Calculated properties

SnTeSe (Pnma) / r²SCAN+rVV10 / ε1 at 633 nm: 6.4 / optical dielectric constant (imaginary part, 633 nm): 14
EuCu2Si2 (I4/mmm) / r2SCAN / ε1 at 633 nm: 0.07 / optical dielectric constant (imaginary part, 633 nm): 12
La3TeS2 (P-3m1) / r²SCAN+rVV10 / ε1 at 633 nm: -1.9 / optical dielectric constant (imaginary part, 633 nm): 2.5
Ta3GaSi (Cmmm) / r2SCAN / ε1 at 633 nm: 3.6 / optical dielectric constant (imaginary part, 633 nm): 21
TaPd7 (I4/mmm) / r2SCAN / ε1 at 633 nm: -10 / optical dielectric constant (imaginary part, 633 nm): 30
Ac2Pt3GaSi4 (P-4m2) / r2SCAN / ε1 at 633 nm: 0.49 / optical dielectric constant (imaginary part, 633 nm): 16
YCuPH (P4/nmm) / r2SCAN / ε1 at 633 nm: 9.0 / optical dielectric constant (imaginary part, 633 nm): 17
PtCuAu2 (P4mm) / r2SCAN / ε1 at 633 nm: -11 / optical dielectric constant (imaginary part, 633 nm): 16
PdAg4Zn15 (P4/mmm) / r2SCAN / ε1 at 633 nm: -22 / optical dielectric constant (imaginary part, 633 nm): 19
Ba2Au4In3Bi (P-4m2) / r2SCAN / ε1 at 633 nm: -10 / optical dielectric constant (imaginary part, 633 nm): 17
HfAgZn14 (Amm2) / r2SCAN / ε1 at 633 nm: -15 / optical dielectric constant (imaginary part, 633 nm): 34
Ni5SiS2 (I4/mmm) / r²SCAN+rVV10 / ε1 at 633 nm: -2.0 / optical dielectric constant (imaginary part, 633 nm): 25
Sr2Cu4BiSb3 (P-4m2) / r2SCAN / ε1 at 633 nm: 12 / optical dielectric constant (imaginary part, 633 nm): 6.4
YPd8Pt4 (I4/mmm) / r2SCAN / ε1 at 633 nm: -9.4 / optical dielectric constant (imaginary part, 633 nm): 19
Y4Rh7Bi6 (Im-3m) / r2SCAN / ε1 at 633 nm: 1.4 / optical dielectric constant (imaginary part, 633 nm): 18
Sr2Pd3InAs4 (P-4m2) / r2SCAN / ε1 at 633 nm: 0.88 / optical dielectric constant (imaginary part, 633 nm): 10
LaScW2C3 (Cm) / r2SCAN / ε1 at 633 nm: -0.13 / optical dielectric constant (imaginary part, 633 nm): 14
CsHg3F9 (P6/mmm) / r2SCAN / ε1 at 633 nm: 0.14 / optical dielectric constant (imaginary part, 633 nm): 0.19
MoGa5 (P6_322) / r2SCAN / ε1 at 633 nm: 15 / optical dielectric constant (imaginary part, 633 nm): 33
Ba2RhIn2 (C2/m) / r2SCAN / ε1 at 633 nm: -3.6 / optical dielectric constant (imaginary part, 633 nm): 14
Ca3Pd4Al4 (Immm) / r2SCAN / ε1 at 633 nm: -8.2 / optical dielectric constant (imaginary part, 633 nm): 13
Y4AuTe3 (Cmmm) / r²SCAN+rVV10 / ε1 at 633 nm: 3.1 / optical dielectric constant (imaginary part, 633 nm): 7.6
Ti2CrRu (P4/mmm) / r2SCAN / ε1 at 633 nm: 20 / optical dielectric constant (imaginary part, 633 nm): 26
Ti3Rh4Zn (R-3m) / r2SCAN / ε1 at 633 nm: 12 / optical dielectric constant (imaginary part, 633 nm): 19
Ca5AgZn4 (P4/mmm) / r2SCAN / ε1 at 633 nm: -3.9 / optical dielectric constant (imaginary part, 633 nm): 5.7
Zr6PdAs2 (P-62m) / r2SCAN / ε1 at 633 nm: 1.2 / optical dielectric constant (imaginary part, 633 nm): 21
LaSc2Pd3 (P4/mmm) / r2SCAN / ε1 at 633 nm: -6.2 / optical dielectric constant (imaginary part, 633 nm): 11
SrCu4Sb2 (P4_2/mnm) / r2SCAN / ε1 at 633 nm: -1.5 / optical dielectric constant (imaginary part, 633 nm): 18
Sc2Mg2Ir4B (I4/mmm) / r2SCAN / ε1 at 633 nm: 1.8 / optical dielectric constant (imaginary part, 633 nm): 22
Sr2Pd3CuGe4 (P-4m2) / r2SCAN / ε1 at 633 nm: -11 / optical dielectric constant (imaginary part, 633 nm): 10
CaPd3Bi (Imma) / r2SCAN / ε1 at 633 nm: -6.1 / optical dielectric constant (imaginary part, 633 nm): 17
MgIn5 (P-6m2) / r2SCAN / ε1 at 633 nm: -43 / optical dielectric constant (imaginary part, 633 nm): 13